[Boltzmann transport with scattering in proportion to the density of states (r2SCAN's bands fitted to HSE06's, with spin-orbit coupling)] SrCdO₂ (#141): S (p-type, 10²¹ cm⁻³, 600 K, 1/τ ∝ DOS) = 204 μV K⁻¹
[scattering in proportion to the density of states in r2SCAN with spin-orbit coupling] cubic cesium cadmium bromide, temperature: 600, doping: 21: S (p-type, 10²¹ cm⁻³, 600 K, 1/τ ∝ DOS) = 89 μV K⁻¹
[Boltzmann transport with scattering in proportion to the density of states (r2SCAN's bands fitted to HSE06's, with spin-orbit coupling)] Cu2CdSiS4 (I-42m), temperature: 600, bands: hse06, doping: 21: S (p-type, 10²¹ cm⁻³, 600 K, 1/τ ∝ DOS) = 94 μV K⁻¹
[Boltzmann transport with scattering in proportion to the density of states (r2SCAN's bands fitted to HSE06's, with spin-orbit coupling)] Ag₃PSe₄ (#121), temperature: 600, bands: hse06, doping: 21: S (p-type, 10²¹ cm⁻³, 600 K, 1/τ ∝ DOS) = 126 μV K⁻¹